First-principles data

gaseous NEt (name: ethylnitrene) was studied in ωB97X-D3(BJ), where its zero-point energy equals 1.815 eV, its lowest harmonic wavenumber equals 225 cm-1 and its highest harmonic wavenumber equals 3156 cm-1.

Within PBEsol (partly with r²SCAN force constants) + T-matrix and Boltzmann transport, a Br substitutional on C in 3C-silicon carbide (No. 216) (charge +3, no free-carrier scattering) (remark: the same calculation in r2SCAN missed its lab check on dopants that give free carriers; the defect's scattering is probably a little low; may not be converged in the phonon mesh; rough, as it's largely extrapolated to long waves; from a small supercell, whose images affect the defect strongly) is found to have a lattice thermal conductivity at 300 K (1e21 defects/cm³) of 69.2 W/(m K).

A free-standing 1.24 nm diameter [110] nanowire of iridium (Ir) (No. 225) (23 atoms per repeat) was studied in RPBE on rescaled r²SCAN geometries (remark: functionals differ widely on its moments; its moments gain little, and may vanish with more k-points), where its largest atomic magnetic moment equals 0.00 μB.

Within r²SCAN+rVV10//rev-vdW-DF2, dissociation of adsorbed SiI2N(CH3)2 into SiIN(CH3)2* and I* on Si-terminated NbSi2(10-12) (remark: not checked against measurements) is found to have a reaction energy (each species adsorbed separately) of -0.86 eV.

the Σ13 (431)[-111] symmetric tilt grain boundary in bcc Mo was studied in r2SCAN (remark: this method missed its lab check), where its grain boundary energy equals 1.931 J/m² and its excess volume per area equals 0.25 Å.

Within ωB97M-V//ωB97X-D3(BJ), the gas-phase dissociation InCl(NH2)2⁻ → InCl(NH2)⁻ + NH2 (remark: not checked against measurements) is found to have a dissociation energy at 0 K of 1.54 eV.

Within RPBE + defect scattering theory, a Mg substitutional on Ni in nickel monosilicide (NiSi) (No. 62) (remark: not checked against measurements) is found to have a residual resistivity in the dilute limit (averaged over directions) of 13.7 μΩ cm per at.%.

Au2Y (No. 139) (averaged over orientations, single crystal with fully diffuse surfaces) was studied in r²SCAN + SOC + a Boltzmann size-effect model (remark: not checked against measurements; its bulk resistivity comes from a calculation that missed its lab check), where its thin-film resistivity at 295 K (5 nm thick) equals 28.1 μΩ cm, its thin-film resistivity at 295 K (10 nm thick) equals 20.6 μΩ cm, its thin-film resistivity at 295 K (20 nm thick) equals 16.5 μΩ cm and its thin-film resistivity at 295 K (50 nm thick) equals 14.0 μΩ cm.